Calculated properties

methylated amorphous SiO2 (a model of SiOCH), with 2.8 Si-CH3 and 1.4 OH per nm², carrying the product of O-H* + WCl5 → O-WCl4* + HCl, H2 adsorbed, 1.45 nm² cell; transition-state theory on rev-vdW-DF2//r2SCAN+rVV10 (remark: not checked against measurements; one patch of a glass that a learned potential made; the reference surface relaxed to a lower form; the slab may have a lower form); 150 °C rate constant for desorption as the intact molecule, as log10(k/s⁻¹): 12.2; 250 °C rate constant for desorption as the intact molecule, as log10(k/s⁻¹): 12.1; 350 °C rate constant for desorption as the intact molecule, as log10(k/s⁻¹): 12.0; 450 °C rate constant for desorption as the intact molecule, as log10(k/s⁻¹): 11.9
pristine TiN(100), dicobalt hexacarbonyl tert-butylacetylene adsorbed on a full inhibitor layer of butanethiol (bound by BuSH → C4H9S* + ½ H2; 5.6 per nm²), 1.78 nm² supercell; transition-state theory on optB88-vdW//r2SCAN+rVV10 (remark: not checked against measurements; its electronic state is in doubt; the reference layer relaxed to a lower form; with estimated vibrations); 150 °C rate constant for desorption as the intact molecule, as log10(k/s⁻¹): 10.7; 250 °C rate constant for desorption as the intact molecule, as log10(k/s⁻¹): 12.3
hydroxylated m-HfO2(-111) (2.3 terminal OH/nm², 2.3 bridging OH/nm²), bis(ethylcyclopentadienyl)ruthenium adsorbed on a full inhibitor layer of aniline (bound by aniline + OH* → C6H6N* + H2O; 4.6 per nm²), 1.31 nm² supercell; transition-state theory on HSE06-D3(BJ)//r2SCAN+rVV10 (remark: not checked against measurements; with estimated vibrations); 150 °C rate constant for desorption as the intact molecule, as log10(k/s⁻¹): 11.8; 250 °C rate constant for desorption as the intact molecule, as log10(k/s⁻¹): 13.0
bare (111) face of copper, TiI4 adsorbed on a full inhibitor layer of butanethiol (bound by BuSH → C4H9S* + ½ H2; 6.1 per nm²), 1.48 nm² supercell; transition-state theory on r2SCAN+rVV10 (remark: not checked against measurements; with estimated vibrations); 250 °C rate constant for desorption as the intact molecule, as log10(k/s⁻¹): 12.8
bare (110) face of tungsten, (cyclopentadienyl)trimethoxohafnium adsorbed on a full inhibitor layer of aniline (bound by aniline → C6H6N* + ½ H2; 2.7 per nm²), less one molecule per cell,, 1.48 nm² supercell; transition-state theory on rev-vdW-DF2//r2SCAN+rVV10 (remark: not checked against measurements; with estimated vibrations); 150 °C rate constant for desorption as the intact molecule, as log10(k/s⁻¹): 12.5
amorphous Si3N4 with 4.3 NH2 and 4.3 NH per nm², tricarbonyl(trimethylenemethane)ruthenium adsorbed on a full inhibitor layer of 1,2-ethanedithiol (bound by ethanedithiol + NH2* → C2H5S2* + NH3; 3.4 per nm²), 1.16 nm² cell; transition-state theory on ωB97M-V//r2SCAN+rVV10 (remark: not checked against measurements; one patch of a glass that a learned potential made; the reference layer relaxed to a lower form; the slab has a lower form; with estimated vibrations); 150 °C rate constant for desorption as the intact molecule, as log10(k/s⁻¹): 11.6; 250 °C rate constant for desorption as the intact molecule, as log10(k/s⁻¹): 12.8